Simulation summary

r2SCAN+rVV10 predicts that Rb2CS3 (space group Fmm2) has a total magnetic moment per atom of 0.0 Bohr magnetons per atom.
PBE gives AlZn2Li (space group Fm-3m) a total magnetic moment per atom of 0.0 Bohr magnetons per atom.
r2SCAN predicts that LiRb2Sb (space group P63/mmc) has a total magnetic moment per atom of 0.0 Bohr magnetons per atom.
r2SCAN gives β-digallium triselenide (space group Cc) a total magnetic moment per atom of 0.0 Bohr magnetons per atom.
r2SCAN+rVV10 gives radium selenide (space group Cmcm) a total magnetic moment per atom of 0.0 Bohr magnetons per atom.
r2SCAN predicts that Zn2CaAsP (space group P2/m) has a total magnetic moment per atom of 0.0 Bohr magnetons per atom.
r2SCAN+rVV10 gives orthorhombic bismuth triselenide a total magnetic moment per atom of 0.0 Bohr magnetons per atom.
PBEsol predicts that Zr2AcKO6 (space group Cm) has a total magnetic moment per atom of 0.0 Bohr magnetons per atom.